Simulation summary

At the a calculation of effective masses (r²SCAN on HSE06's structure, without spin-orbit coupling) level, CsNaO (#129) shows a hole effective mass in the lightest direction of 3.19 mₑ, a splitting between the top two valence bands at the VBM of 0.00 eV, a smallest splitting between the lowest and next conduction bands near the conduction band minimum of 1.53 eV and a minimum splitting between the top two valence bands near the VBM of 0.00 eV.

According to a calculation of effective masses (r²SCAN on HSE06's structure, without spin-orbit coupling), Li4CaP2 (R-3m) has a hole effective mass in the lightest direction of 0.43 mₑ, a hole effective mass in the heaviest direction of 1.78 mₑ, a splitting between the top two valence bands at the VBM of 0.00 eV, a smallest splitting between the lowest and next conduction bands near the conduction band minimum of 1.11 eV and a minimum splitting between the top two valence bands near the VBM of 0.00 eV.

According to a calculation of effective masses (r²SCAN on HSE06's structure, without spin-orbit coupling), PbMgO3 (R-3) has a hole effective mass in the lightest direction of 2.90 mₑ, a hole effective mass in the heaviest direction of 3.43 mₑ, a splitting between the top two valence bands at the VBM of 0.17 eV, a smallest splitting between the lowest and next conduction bands near the conduction band minimum of 2.47 eV and a minimum splitting between the top two valence bands near the VBM of 0.00 eV.

At the a calculation of effective masses (r²SCAN on HSE06's structure, without spin-orbit coupling) level, CuAlSi$_{2}$As$_{4}$ (#7) shows a hole effective mass in the lightest direction of 0.53 mₑ, a hole effective mass in the heaviest direction of 1.00 mₑ, a splitting between the top two valence bands at the VBM of 0.02 eV, a smallest splitting between the lowest and next conduction bands near the conduction band minimum of 0.20 eV, a minimum splitting between the top two valence bands near the VBM of 0.01 eV and a larger of the average electron and hole effective masses in r2SCAN of 0.68 mₑ.